DFT results

## Fe2TiZn (space group P4/mmm, tetragonal)
r²SCAN results
average QTAIM atomic volume of Ti: 9.9 Å3
average QTAIM atomic volume of Fe: 14.1 Å3
average QTAIM atomic volume of Zn: 13.8 Å3

## Ba4Cl3H4I (space group P4mm, tetragonal)
r2SCAN+rVV10 results
average QTAIM atomic volume of Ba: 26.4 Å3
average QTAIM atomic volume of H: 11.9 Å3
average QTAIM atomic volume of I: 46.1 Å3
average QTAIM atomic volume of Cl: 32.1 Å3

## ordered TlI0.25Br0.75 (space group Cmmm, orthorhombic)
r2SCAN+rVV10 results
average QTAIM atomic volume of Tl: 33.2 Å3
average QTAIM atomic volume of I: 48.6 Å3
average QTAIM atomic volume of Br: 39.5 Å3

## Ag2Br8CeSr (space group P-1, triclinic)
r2SCAN+rVV10 results
average QTAIM atomic volume of Ag: 22.9 Å3
average QTAIM atomic volume of Sr: 19.9 Å3
average QTAIM atomic volume of Ce: 18.8 Å3
average QTAIM atomic volume of Br: 37.1 Å3

## Al2SrTe4 (space group I422, tetragonal)
r2SCAN+rVV10 results
average QTAIM atomic volume of Sr: 21.6 Å3
average QTAIM atomic volume of Al: 8.0 Å3
average QTAIM atomic volume of Te: 47.6 Å3

## Cl6Cs2GaLa (space group Fm-3m, cubic)
r2SCAN+rVV10 results
average QTAIM atomic volume of Cs: 43.3 Å3
average QTAIM atomic volume of La: 20.1 Å3
average QTAIM atomic volume of Ga: 20.7 Å3
average QTAIM atomic volume of Cl: 36.7 Å3

## AsCl2Na5S4 (space group Amm2, orthorhombic)
r2SCAN+rVV10 results
average QTAIM atomic volume of Na: 9.9 Å3
average QTAIM atomic volume of As: 14.3 Å3
average QTAIM atomic volume of S: 36.8 Å3
average QTAIM atomic volume of Cl: 36.8 Å3

## C4CaNi3O12 (space group R32, rhombohedral)
r2SCAN+U results
average QTAIM atomic volume of Ca: 11.9 Å3
average QTAIM atomic volume of Ni: 8.9 Å3
average QTAIM atomic volume of C: 2.9 Å3
average QTAIM atomic volume of O: 12.5 Å3

## Tl2Pb3ThTe6 (space group C2/m)
r2SCAN+rVV10 results
average QTAIM atomic volume of Tl: 30.5 Å3
average QTAIM atomic volume of Pb: 28.5 Å3
average QTAIM atomic volume of Th: 24.9 Å3
average QTAIM atomic volume of Te: 42.2 Å3

## Ru4VZr5 (space group P4/mmm, tetragonal)
r²SCAN results
average QTAIM atomic volume of Zr: 13.9 Å3
average QTAIM atomic volume of V: 18.9 Å3
average QTAIM atomic volume of Ru: 22.1 Å3

## LaNiRh4Sn2 (space group R-3m, rhombohedral)
r²SCAN results
average QTAIM atomic volume of La: 21.6 Å3
average QTAIM atomic volume of Ni: 11.0 Å3
average QTAIM atomic volume of Rh: 18.9 Å3
average QTAIM atomic volume of Sn: 17.2 Å3

## bcc Nd
r²SCAN results
average QTAIM atomic volume of Nd: 35.9 Å3